crystal; symmetry; case; method; remark; result
the reaction (CH3)2NNH2* → CH3N(CH2)NH2* + H* on Ru(0001) precovered with 2.9 CH2CHCH2 per nm²; -; 1.02 nm² cell; optB88-vdW//rev-vdW-DF2; the same calculation in rev-vdW-DF2 missed its lab check on clean surfaces' barriers; "ETS − EIS, with the adsorbed reactant as initial state 0.82 eV; transition-state destabilization relative to the clean surface, both energies referenced to the gas (positive = less stable) 0.82 eV"
interstitial H in a non-crystalline In-Sn-Zn mixed oxide (In:Sn:Zn = 1:1:1 by moles of metal); -; mean over sites; HSE06 (relaxed in HSE06); "a learned potential made the glass; not checked against measurements; in r2SCAN it would probably ionise first at some sites; a larger cell would probably lower r2SCAN's barrier at some sites"; min. hopping barrier (single hop), H moving among metals, charge state -1 1.00 eV
HfO2; Pca21; N on O's site next to Sc on Hf's site, in its lowest form at each charge; DD-r2SCAN; "the supercell may bias an open shell's anisotropy; not checked against measurements"; "lowest of the three principal elastic dipole components, charge +1, Fermi level pinned to the VBM (positive = lattice dilation) 0.0 eV; intermediate principal value of the elastic dipole tensor (positive = expansive) for charge state +1, Fermi level at the VBM 6.5 eV; maximum eigenvalue of the elastic dipole tensor Pij for q = +1 and EF = E_VBM (positive = expansive) 12.9 eV"
amorphous In-Ga-Zn oxide (In:Ga:Zn = 2:1:2); -; "Ga atom (bonded to 4 O; 2.98 Å from the defect) at interstitial H (charge -1; as H on metal; nearest metals Zn at 1.7 Å, Zn at 1.8 Å, In at 3.0 Å, Ga at 3.0 Å and In at 3.2 Å)"; r²SCAN; "not checked against measurements; a learned potential made the glass; usually not the lowest form at this charge; without the cell's charged background, about 0.2 eV higher per unit of positive charge; with the core hole its sign may differ"; "initial-state contribution to the Ga 1s binding energy shift from the average over Ga atoms in the defect-free film 0.00 eV; initial-state contribution to the Ga 1s binding energy shift, referenced to the same atom with no defect present 0.13 eV"
a-SiO2 terminated by OSi(CH3)3 (2.1 nm⁻²) and OH (2.1 nm⁻²); -; "surface C atom (bonded to 3 H, and to O of the adsorbate; level with the adsorbate-free surface's top heavy atom) beside reacted O3 (turned into CH3O3 (with CH3 from the slab, on Si)), coverage 0.69 per nm²"; r2SCAN on r2SCAN+rVV10 geometries; "one small patch, and a learned potential made the glass; the surface is metastable, as it has a lower form; other products may be lower"; "ground-state q_Bader(C) 0.52 e; final-state partial charge on C from Bader analysis, including the charge of the core hole -0.61 e"
Br-Ge(100) surface (2×1, 1 Br on each dimer atom); -; "etch step (*Ge)GeBr3 + HBr(g) → *GeH + GeBr4(g) (HBr breaking the last Ge-Ge back bond; once the site has reacted with 2 HBr), 1.28 nm² cell"; HSE06-D3(BJ)//r2SCAN+rVV10; "not checked against measurements; includes the strain of a crowded layer; may include the relief of strain in an etched pit"; "ΔE (separated reactants → separated products) -0.60 eV; reaction energy from separated reactants to adsorbed products -1.22 eV; desorption energy E_des of the volatile product 0.62 eV"
rock salt magnesium oxide; -; vacancy on the magnesium sublattice adjacent to fluorine incorporated on the oxygen sublattice (V_Mg–F_O), charge +2, spin 3/2, about C2v symmetry, nucleus: O with 5 Mg at 2.13 to 2.25 Å, 2.96 Å from the atom with the most spin; HSE; HSE06, which gave the structure, may spread the hole too far; p-orbital spin population in the atom's PAW sphere 0.607 electrons
4H-SiC(000-1)–H (one H per topmost C) after Cl substitution at 1.0 sites per nm²; -; reaction H(surface) + HCl(g) → Cl(surface) + H2(g), 0.98 nm² cell; RPBE//r2SCAN+rVV10; "r2SCAN+rVV10 missed its lab check on metals; on the hexagonally stacked one of this polytype's two terraces"; mean reaction energy between zero coverage and this coverage 0.95 eV
bare Rh(111) surface; -; ordered monolayer of the alcohol C12H26O (R-OH → RO* + ½ H2, R = dodecyl), 4.6 molecules per nm², 2 per cell; rev-vdW-DF2; "this kind of calculation missed its lab check; such changes were mostly too negative"; change in work function after coating (Δφ) -1.84 eV
reaction MoCp2Cl2* → MoCp2Cl* + Cl* on Mo(110) precovered with 5.7 CH3 per nm²; -; 1.75 nm² cell; r2SCAN+rVV10//rev-vdW-DF2; "the same calculation in rev-vdW-DF2 missed its lab check on clean surfaces' barriers; an adsorbed state may be short-lived"; ETS − EIS, with the adsorbed reactant as initial state 0.53 eV
Cu2Al3; No. 164; N at a vacancy of Cu near Cu on Al's site, replacing one 2d Al atom; PBEsol + defect scattering theory; not checked against measurements; Tr(Δρ0)/(3c) (c → 0) 35.1 μΩ cm per at.%
charge-neutral 180° domain wall in single-layer PbGeTe2 of the SnS type, Ge and Te above and Pb and Te below; -; started on a row with an upper metal, two walls per 10 cells; LDA; "not checked against measurements; the wall may be at a saddle, and functionals differ widely"; "DW energy EDW (negative if the striped state is preferred) 26.35 meV/Å; wDW from the steepest inter-row gradient 8.3 Å; maximum polar displacement between domain walls normalized to the single-domain value 0.99"
anatase (titanium dioxide); -; migration of the ruthenium interstitial, path: the lowest for long-range travel, charge +4; HSE; "a rival form or path lies close; the supercell may bias an open shell's anisotropy; not checked against measurements"; "lowest principal component of the activation elastic dipole tensor, transition state minus the orientation average of the ground state (positive if the crystal expands) -9.6 eV; middle eigenvalue of ΔP = P_saddle − ⟨P_ground state⟩, with ⟨ ⟩ the average over orientations (positive for lattice expansion) -3.4 eV; max. principal value of the migration dipole tensor, transition state minus orientational average of the ground state (> 0 for expansion) 2.5 eV"
reaction Ni(CH2CHCH2)(Cp)* → Ni(CH2CHCH)(Cp)* + H* on Ni/Si-terminated NiSi(111) precovered with 2.6 H per nm²; -; 1.16 nm² cell; RPBE//rev-vdW-DF2; "the surface itself rearranges; the layer rearranges into a higher form than its reference, and a lower one may exist"; "ETS relative to the gas-phase reactant 1.54 eV; transition-state destabilization relative to the clean surface, both energies referenced to the gas (positive = less stable) 0.68 eV"
cobalt disilicide; No. 225; single additional Rh atom, having taken the site of one Co, which it pushed off; RPBE + defect scattering theory; "not checked against measurements; less reliable, as a host atom has left its site"; dρ_0/dc (c → 0) 9.88 μΩ cm per at.%
a single Co adatom on Ta(110) under 1.5% of biaxial tension; -; -; GGA-PBEsol; "the same calculation in r2SCAN+rVV10 missed its lab check on metal adatoms; functionals disagree on its spin"; adatom adsorption energy E_ads (gas-phase atom as zero, negative if bound) -5.617 eV
amorphous In-Ga-Zn oxide (In:Ga:Zn = 1:3:6); -; Zn atom (bonded to 4 O at 1.90 to 2.00 Å), defect-free, quenched sample 8; LAK on r2SCAN geometries; "such values missed their lab check; a learned potential made the glass"; nuclear quadrupole coupling constant C_Q of ⁶⁷Zn -15.6 MHz
reaction MeCpH* → (MeCp)* + H* on Al-terminated D023-ZrAl3(110); -; MeCpH: 1-methylcyclopentadiene; harmonic transition-state theory on rev-vdW-DF2; this method missed its lab check on barriers; "200 °C forward rate constant, log10(k/s⁻¹) 6.3; 300 °C forward rate constant, log10(k/s⁻¹) 7.7; 400 °C forward rate constant, log10(k/s⁻¹) 8.7; log10 of the reverse reaction rate per site in s⁻¹ at unit coverages and 300 °C 2.8; reactive sticking coefficient at 300 °C (log10) -0.7"
inward transport of Cl at the Al-terminated γ-TiAl(110) surface; -; indices of the four-atom cell, 1.5 Cl atoms/nm², from its most stable site up to 2.15 Å deep to that 2.15 to 5 Å deep; rev-vdW-DF2; "not checked against measurements; metastable, as a structure with a displaced host atom lies lower; a lower minimum on the outer side makes the barrier from there higher; the saddle leads to a state with a displaced host atom"; "overall ΔE‡ (no ZPE correction) 1.97 eV; zero-point energy (ZPE) contribution to the activation barrier -0.03 eV; attempt frequency at 300 °C 9.9e+12 s⁻¹"
α-aluminum oxide; -; interstitial hydrogen adjacent to gallium incorporated on the aluminum sublattice (H_i–Ga_Al), net spin 0 μB at charge +1 and 1 μB at charge 0, in a metastable form at charge 0; DD-r2SCAN; "one charge is never the lowest (negative U); from an extrapolated curve; such barriers missed their lab check, and real ones can be far lower"; "classical e⁻ capture barrier (CCD curve crossing, q_initial = +1) 0.00 eV; non-radiative electron-capture barrier by Marcus theory, starting from charge state +1 0.00 eV"
bare Ir(111) surface; -; ordered monolayer of the carboxylic acid C13H10O2 (R-COOH → RCOO* + ½ H2, R = biphenyl-4-yl), 5.24 molecules per nm², 2 per cell; rev-vdW-DF2; not checked against measurements; work function of the unfunctionalized surface 5.79 eV
InGaZnO4 in the amorphous state; -; "In atom (bonded to 4 O; to 5 O without the defect; 2.57 Å from the defect) at an O vacancy (charge +2; the missing O was bonded to 1 In, 1 Ga and 2 Zn; nearest metals Zn at 2.2 Å, Zn at 2.4 Å, Ga at 2.5 Å, In at 2.6 Å and Ga at 3.5 Å)"; HSE06 on r2SCAN geometries; "such values missed their lab check, which had only other elements; a learned potential made the glass"; quadrupole coupling constant C_Q of ¹¹⁵In -379 MHz
first transition state in the aqueous oxidation of the Ge-Si bond of GeH(OH)2-SiH3 (a cluster model of SiGe) by H2O2 with HCl; -; "3 further explicit waters, etchant at 1 mol/L, its parts already together, multistep oxidation; at this point: Si-O forms and 2 H transfers"; B3LYP-D4/C-PCM; -; "Ge–Si distance to the leaving group 2.570 Å; absolute value of the imaginary frequency 435 cm^-1"
homogeneous gas-phase protolytic reaction between ScCl2I and HI producing ScClI2 and HCl; -; -; collision-limit rate theory on ωB97M-V//ωB97X-D3(BJ); "this method missed its lab check on rates; no saddle was found, and the real rate may be far lower"; "log10 of an upper bound on the high-pressure-limit rate coefficient in cm³ molecule⁻¹ s⁻¹ at 100 °C -11.6; log10 of an upper bound on the high-pressure-limit rate coefficient in cm³ molecule⁻¹ s⁻¹ at 200 °C -11.1; log10 of an upper bound on the high-pressure-limit rate coefficient in cm³ molecule⁻¹ s⁻¹ at 300 °C -10.9; log10 of an upper bound on the high-pressure-limit rate coefficient in cm³ molecule⁻¹ s⁻¹ at 400 °C -10.7"